Computed values

| Crystal | Symmetry | Case | Theory | Remark | Result |
|---|---|---|---|---|---|
| Al1 B4 Fe4 Ga1 | Cmmm, no. 65 | spin-paired calculation | PBEsol | - | density of states N(E) averaged over approximately E$_F$ ± 0.2 eV 0.750 states/eV per atom |
| Mo1 Nb1 S4 | P-6m2, no. 187 | - | LDA | - | density of states N(E) averaged over approximately E$_F$ ± 0.2 eV 0.432 states/eV per atom |
| Hf1 O6 Sr2 Ta1 | I4/m, no. 87 | - | r2SCAN | - | density of states N(E) averaged over approximately E$_F$ ± 0.2 eV 0.217 states/eV per atom |
| Pt1 Sn2 Te6 | P-3m1, no. 164 | - | r²SCAN+rVV10 | doubtful | density of states N(E) averaged over approximately E$_F$ ± 0.2 eV 0.435 states/eV per atom |
| Ni3 Sn4 | C2/m, no. 12 | -3% biaxial strain in (100), no Poisson relaxation | PBEsol | - | density of states N(E) averaged over approximately E$_F$ ± 0.2 eV 0.358 states/eV per atom; strain-induced change in total energy 29.60 meV atom⁻¹; mean in-plane normal stress in the tension-positive convention -9.701 GPa |
| Al1 Hf1 N3 Zr1 | P3m1, no. 156 | - | SCAN | - | density of states N(E) averaged over approximately E$_F$ ± 0.2 eV 0.148 states/eV per atom |
| Mo1 Nb1 Te4 | P-6m2, no. 187 | +1.2% isotropic strain within the (0001) plane | PBE | - | density of states N(E) averaged over approximately E$_F$ ± 0.2 eV 0.536 states/eV per atom |
| Ag1 Ta2 | P-3m1, no. 164 | in the Mo$_2$Ag lattice | PBEsol+SOC | - | density of states N(E) averaged over approximately E$_F$ ± 0.2 eV 0.987 states/eV per atom; ⟨v$_F$⟩ 3.585 10⁵ m/s |
| VNbCN | P3m1 | - | RPBE | - | density of states N(E) averaged over approximately E$_F$ ± 0.2 eV 0.651 states/eV per atom; ⟨v$_F$⟩ 2.786 10⁵ m/s |
| Se2 Sr1 Ta1 | P-6m2, no. 187 | - | r2SCAN | - | density of states N(E) averaged over approximately E$_F$ ± 0.2 eV 0.527 states/eV per atom; ⟨v$_F$⟩ 3.593 10⁵ m/s |
| ZrSnTe4 | P-3m1 | - | PBE+D3(BJ) | - | density of states N(E) averaged over approximately E$_F$ ± 0.2 eV 0.362 states/eV per atom; G$_{VRH}$ 14.11 GPa; Young's modulus E in the Hill approximation 37.10 GPa; elastic tensor component C$_{11}$ 72.04 GPa; elastic tensor component C$_{12}$ 21.82 GPa; elastic tensor component C$_{13}$ 18.62 GPa |
| Cd1 Cu2 Sn1 | P-6m2, no. 187 | - | r2SCAN | - | density of states N(E) averaged over approximately E$_F$ ± 0.2 eV 0.454 states/eV per atom; ⟨v$_F$⟩ 9.780 10⁵ m/s |
| VNbO4 | Cmmm | -0.5% biaxial strain in the (100) plane | PBE | - | density of states N(E) averaged over approximately E$_F$ ± 0.2 eV 0.545 states/eV per atom; spin polarisation in the vicinity of the Fermi level 83.58 %; largest atomic spin magnetic moment 1.571 μ_B; strain-induced change in total energy 0.969 meV atom⁻¹; mean in-plane normal stress in the tension-positive convention -2.402 GPa |
| Al3 Ru1 | Cmmm, no. 65 | in the AgAl$_3$ lattice | PBEsol | - | density of states N(E) averaged over approximately E$_F$ ± 0.2 eV 0.802 states/eV per atom; spin polarisation in the vicinity of the Fermi level -16.34 %; largest atomic spin magnetic moment 0.202 μ_B |
| Cu6InSn | P4/mmm | - | LDA (VWN) | doubtful | density of states N(E) averaged over approximately E$_F$ ± 0.2 eV 0.328 states/eV per atom |
| WS | P-6m2 | on the lattice of NbS | LDA | - | density of states N(E) averaged over approximately E$_F$ ± 0.2 eV 0.833 states/eV per atom; ⟨v$_F$⟩ 5.610 10⁵ m/s |